compound, space group, system, experiment, theory, result
ScTiCo2, Fm-3m, -, -, r²SCAN, mass per unit volume 6.10 g cm⁻³; energy relative to competing phases 33 meV/atom; E_coh 4.88 eV/atom; DOS at E_F 0.36 per eV per atom
NiPd2CuAu4, P4/mmm, -, -, PBEsol, mass per unit volume 15.64 g cm⁻³; energy relative to competing phases 60 meV/atom; DOS at E_F 0.57 per eV per atom
bismuth sesquioxide (Bi2O3), R-3, -, "Bi2O3 (P21/c): cohesive energy = 3.61 eV per atom (heats of formation); Bi2O3 (α (bismite), P21/c): density = 9.371 g/cm³ (298 K, X-ray density)", r²SCAN, mass per unit volume 4.86 g cm⁻³; energy relative to competing phases 174 meV/atom; E_coh 3.73 eV/atom
SrMgGe2, Pnma, -, -, r²SCAN, mass per unit volume 4.45 g cm⁻³; E_coh 3.36 eV/atom; DOS at E_F 0.141 per eV per atom
YCu3Ge2, P4/nmm, -, -, r²SCAN, mass per unit volume 7.42 g cm⁻³; energy relative to competing phases 19 meV/atom; E_coh 4.37 eV/atom; DOS at E_F 0.23 per eV per atom
Mg3ZrO5, Pca21, -, -, r²SCAN, mass per unit volume 4.28 g cm⁻³; energy relative to competing phases 52 meV/atom; E_coh 5.96 eV/atom
Ba2V3MoAs4, P4/nmm, -, -, r²SCAN, mass per unit volume 6.18 g cm⁻³; energy relative to competing phases 27 meV/atom; E_coh 4.34 eV/atom; DOS at E_F 0.43 per eV per atom
Mn2TiTe4, Cmmm, -, -, r²SCAN, mass per unit volume 5.84 g cm⁻³; energy relative to competing phases 85 meV/atom; E_coh 3.50 eV/atom; DOS at E_F 0.12 per eV per atom
BaFeTe3, Amm2, -, -, r²SCAN, mass per unit volume 6.00 g cm⁻³; energy relative to competing phases 320 meV/atom; E_coh 3.29 eV/atom; DOS at E_F 0.41 per eV per atom
Sb2SiS5, P21/c, -, -, r2SCAN+rVV10, mass per unit volume 3.34 g cm⁻³; energy relative to competing phases 47 meV/atom; E_coh 3.66 eV/atom
Sr5PtC2S2, Cm, -, -, r²SCAN, mass per unit volume 4.23 g cm⁻³; energy relative to competing phases 79 meV/atom; E_coh 4.75 eV/atom; DOS at E_F 0.19 per eV per atom
GeSi2N4, R-3, -, -, r2SCAN+rVV10, mass per unit volume 4.00 g cm⁻³; energy relative to competing phases -5 meV/atom; E_coh 5.67 eV/atom
VRu2B, P21/m, -, -, r²SCAN, mass per unit volume 9.57 g cm⁻³; energy relative to competing phases 79 meV/atom; E_coh 6.24 eV/atom; DOS at E_F 0.58 per eV per atom
Sc2WO5, C2/m, -, -, r²SCAN, mass per unit volume 6.34 g cm⁻³; energy relative to competing phases 63 meV/atom; E_coh 6.93 eV/atom
Ni2Sc2Te5, P-1, -, -, r2SCAN+rVV10, mass per unit volume 5.99 g cm⁻³; energy relative to competing phases 126 meV/atom; E_coh 4.19 eV/atom; DOS at E_F 0.37 per eV per atom
Dy2PdGeO6, P-1, -, -, r²SCAN, mass per unit volume 7.55 g cm⁻³; energy relative to competing phases 52 meV/atom
Y2PtAs2, Ibam, -, -, r²SCAN, mass per unit volume 7.63 g cm⁻³; energy relative to competing phases 176 meV/atom; E_coh 5.31 eV/atom; DOS at E_F 0.07 per eV per atom
Mo2Mn2CuAl2B2, Cmmm, -, -, r²SCAN, mass per unit volume 6.67 g cm⁻³; energy relative to competing phases 66 meV/atom; E_coh 4.92 eV/atom; DOS at E_F 0.31 per eV per atom
Pt2Au2IrO5, Pmn21, nonmagnetic calculation, -, r²SCAN, mass per unit volume 14.11 g cm⁻³; E_coh 4.49 eV/atom; DOS at E_F 0.295 per eV per atom
Sc2Ge2Te5, P1, -, -, r2SCAN+rVV10, mass per unit volume 5.64 g cm⁻³; energy relative to competing phases 19 meV/atom; E_coh 4.04 eV/atom
LiMn2Pd3, P4/nmm, -, -, r²SCAN, mass per unit volume 8.39 g cm⁻³; energy relative to competing phases 4 meV/atom; E_coh 3.89 eV/atom; DOS at E_F 0.27 per eV per atom
ScRe2C2, P-3m1, -, -, r²SCAN, mass per unit volume 12.76 g cm⁻³; energy relative to competing phases 15 meV/atom; E_coh 7.16 eV/atom; DOS at E_F 0.15 per eV per atom
MgRu2Te5, Pca21, -, -, r2SCAN+rVV10, mass per unit volume 7.53 g cm⁻³; energy relative to competing phases 99 meV/atom; E_coh 3.93 eV/atom
Cu3VS3, R3c, -, -, r2SCAN+rVV10, mass per unit volume 4.86 g cm⁻³; energy relative to competing phases 93 meV/atom; E_coh 4.37 eV/atom; DOS at E_F 0.29 per eV per atom
SrMg4O5, Pmmn, no spin, -, r²SCAN, mass per unit volume 4.05 g cm⁻³; E_coh 5.18 eV/atom
Bi3S5, P-1, -, -, r2SCAN+rVV10, mass per unit volume 6.52 g cm⁻³; energy relative to competing phases 14 meV/atom; E_coh 3.29 eV/atom
VMn2Co3B3, Pmma, -, -, r²SCAN, mass per unit volume 7.31 g cm⁻³; E_coh 5.29 eV/atom; DOS at E_F 0.379 per eV per atom
Zn3In2N4, I4/mmm, -, -, r²SCAN, mass per unit volume 6.22 g cm⁻³; energy relative to competing phases 298 meV/atom; E_coh 2.91 eV/atom; DOS at E_F 0.13 per eV per atom
ZrAg3Si, I4mm, -, -, r²SCAN, mass per unit volume 7.80 g cm⁻³; energy relative to competing phases 341 meV/atom; E_coh 3.85 eV/atom; DOS at E_F 0.43 per eV per atom
Rb2SrBeH6, Cmc21, -, -, r²SCAN, mass per unit volume 2.48 g cm⁻³; energy relative to competing phases 92 meV/atom; E_coh 2.47 eV/atom
Nb2OTe2, P21/m, -, -, r2SCAN+rVV10, mass per unit volume 7.00 g cm⁻³; energy relative to competing phases 91 meV/atom; E_coh 5.43 eV/atom; DOS at E_F 0.32 per eV per atom
Zr2AsF2, P-3m1, -, -, r2SCAN+rVV10, mass per unit volume 6.16 g cm⁻³; E_coh 5.69 eV/atom; DOS at E_F 0.275 per eV per atom